r2SCAN+U+rVV10 run on NaVI4 [P-1] finished: effective electron mass at 19° to the [1−10] direction = 2.3 mₑ, effective electron mass at 2° to the [11−1] direction = 5.9 mₑ, effective electron mass at 20° to the [111] direction = 8.2 mₑ
r2SCAN shifted to the HSE06 gap run on K3Zr(SO4)F5·H2O [P2_1/c] finished: direct absorption onset at α = 1 μm⁻¹ = 7.30 eV, theoretical absorption onset energy minus bandgap = 0.00 eV, direct absorption onset at α = 10 μm⁻¹ = 8.95 eV, 589 nm absorption coefficient due to k-conserving transitions = 0.00 per μm, ideal PCE at 0.5 μm absorber thickness (direct transitions only) = 0.0 %
r2SCAN shifted to the HSE06 gap run on Rb2CaCuF6 [P4/mmm] finished: direct absorption onset at α = 1 μm⁻¹ = 4.19 eV, theoretical absorption onset energy minus bandgap = 0.03 eV, direct absorption onset at α = 10 μm⁻¹ = 6.19 eV, 589 nm absorption coefficient due to k-conserving transitions = 0.00 per μm, ideal PCE at 0.5 μm absorber thickness (direct transitions only) = 0.0 %
r2SCAN meta-GGA run on SrLa2Ga4 [Immm] finished: elastic tensor component C11 = 100 GPa, elastic tensor component C12 = 27.0 GPa, elastic tensor component C13 = 30.8 GPa, elastic tensor component C22 = 85.2 GPa, elastic tensor component C23 = 27.9 GPa, elastic tensor component C33 = 97.2 GPa
r2SCAN meta-GGA run on Mg3AgGa [C2/m] finished: number of electrons in occupied 4d states per Ag atom = 9.9, occupied Ag 4d band center relative to the Fermi level = -5.51 eV, number of electrons in occupied 4s states per Ga atom = 1.6, occupied Ga 4s band center relative to the Fermi level = -6.14 eV, number of electrons in occupied 4p states per Ga atom = 3.2, occupied Ga 4p band center relative to the Fermi level = -2.93 eV
r2SCAN meta-GGA run on LaMg4Ge2 [P4_2/mnm] finished: mean Bader charge on lanthanum atoms = 1.40 e, mean Bader charge on germanium atoms = -2.91 e
r2SCAN meta-GGA run on Na8CeSi6O18 [R-3m] finished: number of electrons in occupied 5d states per Ce atom = 1.4, barycentre of the filled part of the Ce 5d band referenced to the valence band edge E_v = -3.07 eV, number of electrons in occupied 4f states per Ce atom = 0.9, barycentre of the filled part of the Ce 4f band referenced to the valence band edge E_v = -1.48 eV, number of electrons in occupied 3p states per Si atom = 0.9, barycentre of the filled part of the Si 3p band referenced to the valence band edge E_v = -4.03 eV
r2SCAN meta-GGA run on ScAgIn [P6_3/mmc] finished: mean atomic volume = 20.7 Å^3/atom